r²SCAN run on triclinic V2NiO6 finished: magnetic moment per atom = 0.22 μB/atom